Simulation summary

reaction Mo(C$_{2}$H$_{4}$)(CO)(g) → Mo(C$_{2}$H$_{4}$)(g) + CO(g) by ωB97M-V//ωB97X-D3(BJ) (remark: not checked against measurements; a ground state's spin is unsure) -> bond dissociation energy at 0 K 1.08 eV
dissociation of SiClI$_{2}$* into SiI$_{2}$* and Cl* on the Si-terminated TiSi(210) surface (lattice parameters b < c < a) by harmonic transition-state theory on optB88-vdW//rev-vdW-DF2 (remark: the same calculation in rev-vdW-DF2 missed its lab check on barriers; a bond is so stretched that an adsorbate may be little more than its pieces; only an estimate, as no saddle converged) -> log10 of the backward rate constant in s⁻¹ (300 °C, per site at unit coverages) 10.9
gas-phase reaction ZrCl3 → ZrCl2 + Cl by a collision-limit estimate on ωB97M-V//PBE0-D3(BJ) (remark: not checked against measurements; a ground state's spin is unsure) -> log10 of an upper bound on the high-pressure rate constant in s⁻¹ (200 °C) -39.7, log10 of an upper bound on the high-pressure rate constant in s⁻¹ (300 °C) -29.8, log10 of an upper bound on the high-pressure rate constant in s⁻¹ (400 °C) -22.9
single substitutional Ge impurity in the surface plane of Pt(111) by RPBE on rescaled rev-vdW-DF2 geometries (remark: the same calculation in rev-vdW-DF2 missed its lab check on pure metals) -> substitution energy (Ge taken from solid Ge, Pt returned to solid Pt) -1.26 eV, segregation energy (from the like site 4.6 Å deep, negative if this site is favored) -0.42 eV
dried amorphous SiO2, with strained, exposed Si and 1.4 free OH per nm², C atom (in C8H11O2Si; bonded to 2 C and Si) of reacted SiPh(OMe)3 (split into C8H11O2Si (on O) and CH3O (on Si)), coverage 0.69 per nm² by r2SCAN ΔSCF on r2SCAN+rVV10 geometries (remark: its lab check passed, but had no case like this; one small patch, and a learned potential made the glass; the surface is metastable, as it has a lower form; other products may be lower) -> core-level C 1s binding energy (from the vacuum level of the adsorbate-free surface, calibrated to one measured line) 289.04 eV
(0001)-oriented β-Si$_{3}$N$_{4}$ with 6.0 NH$_{2}$ and 6.0 NH surface species per nm², band of the symmetric N-H stretch of hydrogen-bonded NH2 bonded to Si (the higher in wavenumber of 2 such; 2 modes per cell) at the reacting site after the step N-MoF5* + N2H4 → N-MoF4(NHNH2)* + HF (earlier: MoF6 binds at N-H and loses F as HF; one surface proton had also moved), 1.5 nm² surface cell by rev-vdW-DF2 (remark: such values missed their lab check in r2SCAN+rVV10; the product may have lower forms) -> harmonic wavenumber (intensity-weighted mean) 3414 cm-1
TiN(111) fully covered by NH groups sitting where the next N atoms would be, reaction N-H* + MoO2Cl2 → N-MoOCl2(OH)*, in-plane cell area 0.93 nm², pressure of the gas 10 Pa by transition-state theory on optB88-vdW//r2SCAN+rVV10 (remark: r2SCAN+rVV10 missed its lab check on sticking probabilities; crowded by its periodic images; the adsorbed molecule is an ion; the product can fall back, so it assumes a further step that takes 1 s) -> log10 of the net rate per site in s⁻¹, ignoring competing reactions (150 °C) -0.2, log10 of the net rate per site in s⁻¹, ignoring competing reactions (250 °C) -2.6, log10 of the net rate per site in s⁻¹, ignoring competing reactions (350 °C) -4.4, log10 of the net rate per site in s⁻¹, ignoring competing reactions (450 °C) -5.7
3L MoSe$_{2}$/WSe$_{2}$/WSe$_{2}$ (bottom → top, AbA CaC AbA), bottom-up stacking notation, uppercase anions, strained into a commensurate 1×1 cell by HSE06 on r2SCAN+rVV10 geometries (remark: not checked against measurements) -> computed band gap 1.56 eV